Computed values

Calculations on rhombohedral Sc3PdZn8 (#160) with DFT-r2SCAN (remark: metallic, and in good metals electrons carry most of the heat) yield a bulk/shear modulus ratio of 1.72, a speed of sound (longitudinal) of 5.13 km/s, a vt of 2.93 km/s, a Debye sound velocity vD of 3.26 km/s, a Debye temperature θD of 387 K and a minimum phonon thermal conductivity of 0.97 W m-1 K-1.
With DFT-r2SCAN, we obtain for monoclinic Na3USn2S6 (#12) a cell volume per atom of 24 Å^3/atom.
With r2SCAN+U, we obtain for monoclinic V2O3(OH) (#6) an avg. Bader vol. (V) of 7.4 Å³, an avg. Bader vol. (O) of 11.8 Å³ and an avg. Bader vol. (H) of 1.4 Å³.
With DFT-r2SCAN, we obtain for monoclinic AgRuO4F (#12) a linear pressure coefficient of Eg of -20.2 meV/GPa, a calculated volumetric deformation potential of the energy gap of 0.42 eV, a calculated rate of change of the minimum vertical gap with the natural logarithm of volume of 0.29 eV and a bulk modulus of 21.0 GPa.
Calculations on Mn3Ta2S8 (Pbam) with DFT-r2SCAN yield a volume dependence of the magnetic moment, ∂ln m/∂ln V of 0.29 and a bulk modulus of 23.8 GPa.
With DFT-r2SCAN, we obtain for Y2AgIn2 (C2/m) an elastic modulus c44 of 40.4 GPa, an elastic modulus c55 of 34.6 GPa, an elastic modulus c66 of 37.3 GPa, an elastic modulus c15 of 2.9 GPa, an elastic modulus c25 of -0.3 GPa and an elastic modulus c35 of 5.3 GPa.
Calculations on tetragonal Na6ZrO5 (#107) with DFT-r2SCAN yield an average Bader charge of Na of 0.84 e, an average Bader charge of Zr of 2.52 e and an average Bader charge of O of -1.51 e.
With DFT-r2SCAN, we obtain for monoclinic Rh3Pt2B2 (#12) a distance between the nearest rhodium and boron atoms of 2.08 Å and a distance between the nearest platinum and boron atoms of 2.15 Å.